Computed values

* 2H-MoSe₂, point defect Bi_Mo, 1 in 8: rev-vdW-DF2 substitutional energy 5.10 eV
* 2H-SiC (space group P6₃mc), point defect Cl_C, 1 in 18: GGA-PBE (remark: doubtful: it includes the strain energy of another functional's geometry) substitutional energy 6.64 eV
* Co₂Si (space group Pnma), point defect Ni_Co (site 1 of 2), 1 in 16: SevenNet-0 (machine-learned potential) substitutional energy -0.23 eV
* HfTiC₂ (space group P4/mmm), point defect W_Ti, 1 in 8: MACE-MPA-0 (machine-learned potential) substitutional energy 1.29 eV
* MgZn₂S₃ (space group P3m1), point defect As_S (site 5 of 6), 1 in 24: GGA-PBEsol substitutional energy 3.31 eV
* GaAl₂F₉ (space group Cmmm), point defect Cl_F (site 4 of 4), 1 in 18: r2SCAN meta-GGA substitutional energy 4.04 eV
* HfTaNb2N4 (space group P3m1), O substituting for N (next to 3 Hf and 3 Nb), 1 in 16: GGA-PBE (remark: doubtful: it includes the strain energy of another functional's geometry) substitutional energy -0.89 eV
* BaSrCa2Sn2 (space group Pmn21), K substituting for Ca (site 2 of 2), 1 in 8: GGA-PBEsol substitutional energy 1.51 eV
* cinnabar-phase CdTe, point defect Sb_Te, 1 in 12: PET-OMat-S+D3(BJ) (machine-learned potential) substitutional energy 1.17 eV
* Fe₆PtNi (space group Fm3̄m), point defect Cu_Ni, 1 in 4: GGA-PBE substitutional energy 0.23 eV
* VTiSi₂ (space group Cmmm), point defect Hf_V, 1 in 8: r2SCAN meta-GGA substitutional energy 0.03 eV
* HfZr₇N₈ (space group C2/m), point defect Pb_Zr (site 2 of 4), 1 in 14: r2SCAN meta-GGA substitutional energy 6.90 eV